DFT results

Compound, Space group, Case, Method, Remark, Result
RuWTa2, P4/mmm, "ε_[110] = -1.5%, uniaxial", PET-OMat-S (machine-learned potential), -, lowest Γ-point phonon frequency excluding acoustic modes (imaginary reported as negative) 100.8 1/cm
rhombohedral antimony, -, "ε_[11-20] = +1%, uniaxial", PBE, -, strain averaged over the two transverse directions -0.337 %
ZnCdMg2S4, P4mm, -, PBE, -, theoretical lowest direct bandgap 1.435 eV
Pb4PtRh, I422, +2.25% shear deformation between [001] and [110], PET-OMAD-S (machine-learned potential), -, strain-induced change in total energy 0.628 meV/atom; shearing stress 0.406 GPa
SnGeSSe, -, sheet, WC, -, direction-averaged hole mass m_h (harmonic mean) 0.204 mₑ
Hf5C2N3, C2/m, -4.5% biaxial strain in the (001) plane, LDA, -, "near-Fermi-level density of states (DOS, window half-width ≈ 0.2 eV) 0.213 states/eV per atom; strain-induced change in total energy 103.5 meV/atom; average of the two in-plane principal stresses (tension taken as positive) -34.14 GPa"
SnAuNi2, Cmcm, -, PBEsol, -, a-axis length 6.066 Å; unit-cell parameter b 8.781 Å; lattice parameter c 4.280 Å; mass density 12.62 g/cm3; average nearest-neighbor distance 2.588 Å; distance from tin to the closest atom in its first coordination shell 2.581 Å
B2NP, P-6m2, pressure: 2 GPa, LDA, -, cell volume per atom 11.9 Å³ per atom
Zr2GeSiO8, I-4, "+2% biaxial strain parallel to (100), zero out-of-plane strain", PBE, doubtful, CBM effective mass 1.43 mₑ
Cd3PbSe4, Amm2, on the lattice of Cd3PbS4, PBEsol, "doubtful: a control may not isolate what it is meant to, or may not be quite as described", average nearest-neighbor distance 2.615 Å; ⟨d⟩ from the Se site to its 4 NNs 2.662 Å
magnesium telluride (MgTe), Fm-3m, "ε_[111] = -2%, uniaxial", PET-OMAD-S+D3(BJ) (machine-learned potential), -, strain-induced change in total energy 2.173 meV/atom; stress along the uniaxial loading direction (positive for tension) -1.436 GPa
GeGa2Sb2Te7, P3m1, -, r²SCAN+rVV10, -, formation energy per atom -0.14 eV/atom
HgAg5SbO6, P-31c, (11-20)-plane biaxial strain: -3.6%, MACE-MPA-0 (machine-learned potential), -, strain-induced change in total energy 13.64 meV/atom; average of the two in-plane principal stresses (tension taken as positive) -3.748 GPa
Ba2SnPbO6, Fm-3m, -, WC, doubtful: it includes the strain energy of another functional's geometry, formation energy per atom -2.02 eV/atom
Al2Mg3N4, C2/c, (100)-plane biaxial strain: +2%, LDA, doubtful, direction-averaged hole mass m_h (harmonic mean) 0.722 mₑ
Y2GaSn2Bi, Amm2, -, r2SCAN, -, "near-Fermi-level density of states (DOS, window half-width ≈ 0.2 eV) 0.342 states/eV per atom"